Simulation summary

At the rev-vdW-DF2 level, an ordered monolayer of the phosphonic acid C11H25O3P (R-PO(OH)2 → RPO3H* + ½ H2, R = undecyl) on unmodified ruthenium (0001) (areal density 4.54 nm⁻², 2-molecule supercell) (remark: this kind of calculation missed its lab check) shows a monolayer thickness (from the uncoated surface's top atom to the molecules', not counting H) of 14.3 Å.
At the rev-vdW-DF2 level, an ordered monolayer of the alcohol C12H26O (R-OH → RO* + H*, R = dodecyl, H* on a surface anion) on bare α-Al₂O₃(0001) slab (areal density 2.56 nm⁻², 1-molecule supercell) (remark: this kind of calculation missed its lab check) shows a monolayer thickness (from the uncoated surface's top atom to the molecules', not counting H) of 8.7 Å.
At the rev-vdW-DF2 level, an ordered monolayer of the alkyne C6H10 (R-C≡CH → RCC* + ½ H2, R = butyl) on bare Co(0001) (5.44 molecules per nm², 2 per cell) (remark: this kind of calculation missed its lab check) shows a monolayer thickness (from the uncoated surface's top atom to the molecules', not counting H) of 6.4 Å.
At the rev-vdW-DF2 level, an ordered monolayer of the thiol C6HF5S (R-SH → RS* + ½ H2, R = pentafluorophenyl) on unmodified copper (111) (areal density 2.6 nm⁻², 1-molecule supercell) (remark: this kind of calculation missed its lab check; without the metal adatoms that real thiolates bind) shows a monolayer thickness (from the uncoated surface's top atom to the molecules', not counting H) of 5.5 Å.
At the rev-vdW-DF2 level, an ordered monolayer of the thiol C4H10S (R-SH → RS* + H*, R = butyl, H* on a surface anion) on pristine (-111) facet of monoclinic-phase ZrO₂ (areal density 4.51 nm⁻², 2-molecule supercell) (remark: this kind of calculation missed its lab check; protons moved, so the layer isn't quite the equation's product) shows a monolayer thickness (from the uncoated surface's top atom to the molecules', not counting H) of 5.5 Å.
According to rev-vdW-DF2, an ordered monolayer of the sulfonic acid C12H26O3S (R-SO3H → RSO3* + H*, R = dodecyl, H* on a surface anion) on clean TiO₂ anatase (101) (areal density 2.58 nm⁻², 1-molecule supercell) (remark: this kind of calculation missed its lab check) has a monolayer thickness (from the uncoated surface's top atom to the molecules', not counting H) of 9.3 Å.
At the rev-vdW-DF2 level, an ordered monolayer of the carboxylic acid C12H24O2 (R-COOH → RCOO* + ½ H2, R = undecyl) on unmodified tungsten (110) (areal density 4.72 nm⁻², 1-molecule supercell) (remark: this kind of calculation missed its lab check) shows a monolayer thickness (from the uncoated surface's top atom to the molecules', not counting H) of 14.9 Å.
At the rev-vdW-DF2 level, an ordered monolayer of the thiol C8H18S (R-SH → RS* + ½ H2, R = octyl) on clean TiN(100) surface (areal density 4.48 nm⁻², 2-molecule supercell) (remark: this kind of calculation missed its lab check) shows a monolayer thickness (from the uncoated surface's top atom to the molecules', not counting H) of 10.0 Å.
At the rev-vdW-DF2 level, an ordered monolayer of the thiol C18H38S (R-SH → RS* + H*, R = octadecyl, H* on a surface anion) on pristine (001) facet of monoclinic-phase HfO₂ (areal density 2.53 nm⁻², 2-molecule supercell) (remark: this kind of calculation missed its lab check; includes a rearrangement of the surface) shows a monolayer thickness (from the uncoated surface's top atom to the molecules', not counting H) of 11.4 Å.
At the rev-vdW-DF2 level, an ordered monolayer of the aminosilane C10H17NSi (O-H* + R-SiMe2(NMe2) → O-SiMe2R* + HNMe2, R = phenyl) on α-SiO₂(0001) (quartz) bearing 9.7 geminal Si-OH groups per nm² (areal density 2.44 nm⁻², 2-molecule supercell) (remark: this kind of calculation missed its lab check) shows a monolayer thickness (from the uncoated surface's top atom to the molecules', not counting H) of 5.2 Å.
According to rev-vdW-DF2, an ordered monolayer of the thiol C11H24OS (R-SH → RS* + H*, R = 11-hydroxyundecyl, H* on a surface anion) on bare monoclinic WO3(001) (1.84 molecules per nm², 1 per cell) (remark: this kind of calculation missed its lab check; protons moved, so the layer isn't quite the equation's product) has a monolayer thickness (from the uncoated surface's top atom to the molecules', not counting H) of 5.6 Å.
According to rev-vdW-DF2, an ordered monolayer of the phosphonic acid C10H6F17O3P (R-PO(OH)2 → RPO3* + H2, R = 1H,1H,2H,2H-perfluorodecyl) on unmodified molybdenum (110) (areal density 2.86 nm⁻², 1-molecule supercell) (remark: this kind of calculation missed its lab check) has a monolayer thickness (from the uncoated surface's top atom to the molecules', not counting H) of 12.8 Å.